Simulation summary

| Crystal | Symmetry | Theory | Calculated minimum direct band gap [eV] |
|---|---|---|---|
| AlIn$_{4}$Sb$_{5}$ | Imm2 | B3LYP | 0.671 |